HSE06 predicts that vanadium (V, which isn't a vacancy) on Si's site next to a vacancy of Si in 4H-SiC (P63mc) (4H polytype, charge -1, spin 1, on the hexagonal site of Si and the quasi-cubic site of Si, about Cs symmetry, nucleus: C with 3 Si at 1.83 Å, 3.33 Å from the atom with the most spin, mean of 2 alike) has a principal ¹³C hyperfine coupling constant of smallest magnitude of 40.7 MHz, a ¹³C hyperfine principal value A2 (intermediate in magnitude) of 41.5 MHz, a ¹³C hyperfine principal value Azz (largest in magnitude) of 107 MHz and a core contribution to A_iso(¹³C) of -25.2 MHz.

rev-vdW-DF2 predicts that the elementary step Si₃H₈* → SiH₃SiHSiH₃* + H* on NiSi(111) (Ni/Si termination, CO precoverage 8.6 nm⁻²) (supercell area of 1.16 nm²) (remark: this method missed its lab check on clean surfaces' barriers; the barrier may be too high, as the path starts above the reactants' lowest state; the surface itself rearranges; the layer rearranges into a higher form than its reference, and a lower one may exist) has a transition-state energy relative to the gas-phase reactant of 1.29 eV.

DD-PBE0 on HSE06 geometries gives Pt on a lattice site next to Zn on a lattice site (PtSi–ZnSi) in diamond cubic silicon (spin-1/2 center with charge -1, near-Cs symmetry) (remark: sensitive to the k-mesh) a combined contribution of all platinum atoms to the net spin magnetisation of 0.20 electrons, a combined contribution of all silicon atoms to the net spin magnetisation of 0.77 electrons and a combined contribution of all zinc atoms to the net spin magnetisation of 0.02 electrons.

r2SCAN molecular dynamics gives a recoiling O atom in HfO2 (monoclinic baddeleyite structure, axes a < b < c, β = 99°, bonded to 3 Hf, 192-atom cell at 0 K, kicked along [0.56 1 0.7], 55° from pointing at a bonded neighbour, on a line that passes 0.8 Å from the O atom 2.7 Å ahead, one trajectory after a recoil of 35.7 eV) a PKA displacement at t = 27.45 fs of 3.71 Å, a PKA displacement at t = 41.53 fs of 4.57 Å, a PKA displacement at t = 62.5 fs of 5.81 Å, a PKA displacement at t = 93.56 fs of 6.20 Å, a PKA displacement at t = 140.06 fs of 6.34 Å and a PKA displacement at t = 208.1 fs of 6.18 Å.